Simulation summary

Formula	System	Theory	Remark	Result
α-cristobalite SiO2(101) slab with single (Q3) silanols at a coverage of 4.9 nm⁻²	surface O atom (bonded to Si, and to Mo of the adsorbate; 0.1 Å above the adsorbate-free surface's top heavy atom) beside the adsorbed product of the step O-MoOCl3* + H2S → O-MoOCl2(SH)* + HCl (earlier: MoOCl4 binds at O-H and loses Cl as HCl), surface coverage 0.61 nm⁻²	PBEsol ΔSCF on r²SCAN+rVV10 geometries	its lab check passed, but had no case like this; the product may have lower forms; less sure, as electrons probably drifted into a level that the hole pulls down	core-level O 1s binding energy (from the vacuum level of the adsorbate-free surface, calibrated to one measured line) 538.09 eV; core-level O 1s binding-energy shift (relative to the substrate's own line) 0.15 eV
a-HfO2 (6.7 OH/nm²)	surface O atom (bonded to H and Hf, and to Mo of the adsorbate; 0.1 Å below the adsorbate-free surface's top heavy atom) beside intact adsorbed MoO2Cl2, surface coverage 0.84 nm⁻²	HSE06 ΔSCF on r²SCAN+rVV10 geometries	its lab check passed, but had no case like this; one small patch, and a learned potential made the glass	core-level O 1s binding energy (from the vacuum level of the adsorbate-free surface, calibrated to one measured line) 536.22 eV; core-level O 1s binding-energy shift (relative to the substrate's own line) 1.87 eV
hydroxylated α-Al2O3(0001), with 15.3 bridging OH per nm²	surface O atom (bonded to H and 2 Al, and to Al of the adsorbate; level with the adsorbate-free surface's top heavy atom; one of 2 alike) beside the adsorbed product of the step O-H* + AlMe2Cl → O-AlMeCl* + CH4, coverage 0.73 per nm²	r²SCAN ΔSCF on r²SCAN+rVV10 geometries	its lab check passed, but had no case like this; the product may have lower forms	core-level O 1s binding energy (from the vacuum level of the adsorbate-free surface, calibrated to one measured line) 536.47 eV; core-level O 1s binding-energy shift (relative to the substrate's own line) 2.23 eV; initial-state part of the O 1s shift (relative to the substrate's own line) 1.55 eV; final-state (screening) part of the O 1s shift (relative to the substrate's own line) 0.68 eV
hydroxylated monoclinic ZrO2 (-111) facet with 4.5 μ-OH groups per nm²	surface O atom (bonded to H, and to Cl of the adsorbate; donating an H bond to O; 1.2 Å above the adsorbate-free surface's top heavy atom) beside reacted Cl2 (split into Cl (on Zr) and ClHO (with OH from the slab, on Zr)), surface coverage 0.75 nm⁻²	HSE06 ΔSCF on r²SCAN+rVV10 geometries	its lab check passed, but had no case like this; other products may be lower; less sure, as electrons probably drifted into a level that the hole pulls down	core-level O 1s binding energy (from the vacuum level of the adsorbate-free surface, calibrated to one measured line) 537.39 eV; core-level O 1s binding-energy shift (relative to the substrate's own line) 2.76 eV